{"formula": "EuSn2P2", "sg": "R-3m, No. 166", "xc": "r2SCAN+rVV10", "interband contribution to ε_2 at 0.5 eV": 11, "interband contribution to ε_2 at 0.75 eV": 16, "interband contribution to ε_2 at 1 eV": 13, "interband contribution to ε_2 at 1.25 eV": 15, "interband contribution to ε_2 at 1.5 eV": 17, "interband contribution to ε_2 at 2 eV": 14}
{"formula": "Sc5MgCu4", "sg": "P4/mmm, No. 123", "xc": "r2SCAN meta-GGA", "interband contribution to ε_2 at 3 eV": 7.5, "interband contribution to ε_2 at 5 eV": 7.1}